First-principles data

formula, space group, system, functional, remark, result
Y5Rh4C8Cl2, Amm2, -, DFT-PBE, -, theoretical band gap 0.00 eV
hexagonal Al3Ge2NiY3, P-62m, -, DFT-PBE, -, formation energy from the elements -0.76 eV/atom
tetragonal lithium titanosilicate (Li2TiSiO5), P4/nmm, -, DFT-HSE06, -, theoretical band gap 5.31 eV
tetragonal B2MnW2, P4/mbm, "element: Mn, temperature: 1600, vacancies: 4", "PET-OMat, by classical dynamics", an upper limit, "base-10 logarithm of the manganese tracer diffusivity D* (or its upper bound) at 1600 K and 4% vacancies on the Mn sublattice, by MD using a universal MLIP -7.37 cm²/s"
monoclinic Ga2Mn, C2/m, -, r²SCAN+rVV10, -, volume per atom 15.6 Å^3/atom
layered lithium niobite, -, -, DD-r²SCANH with spin-orbit coupling, -, theoretical band gap 2.46 eV
cubic AcCoO3, Pm-3m, -, DFT-r2SCAN, -, formation energy from the elements -2.54 eV/atom
KRuO3, R-3, transition: Néel, r²SCAN linear response, -, Curie-Weiss temperature from linear response -966 K; magnon bandwidth from linear-response theory 218 meV; magnon velocity from linear response 78.5 km/s
monoclinic Ge2N3Na, C2/c, -, DFT-r2SCAN, -, formation energy from the elements -0.28 eV/atom
rhombohedral BiFeMnO6Sr, R3, -, r²SCAN+U, -, D_calc 7.10 g/cc; decomposition energy ΔEd (compound minus competing phases) 5 meV atom⁻¹
CaBeNF, I212121, -, r²SCANh, -, theoretical Eg^dir 4.31 eV; D_calc 2.93 g/cc; decomposition energy ΔEd (compound minus competing phases) 419 meV atom⁻¹
orthorhombic Rh4Si7Y4, Imm2, -, DFT-r2SCAN, -, D_calc 5.92 g/cc; decomposition energy ΔEd (compound minus competing phases) 52 meV atom⁻¹; E_coh 5.75 eV/atom; density of states at the Fermi energy 0.35 per eV per atom
tetragonal Cl2SiTe2Zr4, I4/mmm, -, r²SCAN+rVV10, -, volume per atom 24.4 Å^3/atom
tetragonal GaNaSe2, I-42d, no spin, DFT-PBE, -, volume per atom 27.6 Å^3/atom
hexagonal CoNi, P6_3/mmc, -, DFT-r2SCAN, -, compression modulus 225 GPa
Fr2GeH6, R3m, -, DFT-HSE06, -, theoretical Eg^dir 3.58 eV
monoclinic FeMg2O4, C2/c, -, r²SCAN+U, -, E(lowest non-altermagnetic order) − E(lowest altermagnetic order) -54.2 meV per magnetic atom; mean altermagnetic band splitting 0.000 eV; largest altermagnetic band splitting 0.00 eV; degree of spin polarisation of a current flowing in the best direction 0.0 %
triclinic Br7GaPd2, P-1, -, r²SCAN+rVV10, -, formation energy from the elements -0.57 eV/atom
tetragonal lithium gallium ditelluride (LiGaTe2), P-42c, -, r²SCAN+rVV10, -, formation energy from the elements -0.70 eV/atom
tetragonal MoO6W2, P4_2/mnm, transition: Curie, "PBE+U linear response, mean field", -, MFA Curie temperature from linear-response Jij 529 K
rhombohedral Ba3F18Ti4, R3, -, DFT-r2SCAN, -, volume per atom 14.4 Å^3/atom
GdY3Au4, Im-3m, -, DFT-r2SCAN, -, net spin moment 0.89 μ_B/atom
orthorhombic Ag2BaP2Sr, Pmma, -, HSEsol, -, theoretical Eg^dir 0.77 eV; D_calc 5.80 g/cc; decomposition energy ΔEd (compound minus competing phases) 9 meV atom⁻¹
tetragonal Ir16Mn10P3, I4/mmm, -, DFT-r2SCAN, -, net spin moment 0.00 μ_B/atom